DFT results

A Zn atom (bonded to 4 O; 2.90 Å from the defect) at an O vacancy (charge 0; the missing O was bonded to 3 In; nearest metals In at 1.9 Å, In at 2.0 Å, In at 2.1 Å, Zn at 2.9 Å and Ga at 3.4 Å) in amorphous InGaZnO4 (cooled at 3 K/ps) was studied in LAK on r2SCAN geometries (remark: such values missed their lab check; a learned potential made the glass), where its zinc-67 quadrupolar coupling C_Q equals 18.6 MHz.
A Zn atom (bonded to 4 O at 1.91 to 2.06 Å) in In-Ga-Zn oxide (amorphous, 1:1:2 metal atomic ratio) (non-defective cell, melt-quench realization 4) was studied in r2SCAN with semicore states (remark: such values missed their lab check; a learned potential made the glass), where its zinc-67 quadrupolar coupling C_Q equals 15.3 MHz.